* CrPd3Au4 (Immm): r2SCAN total magnetic moment per atom 0.0 μB/atom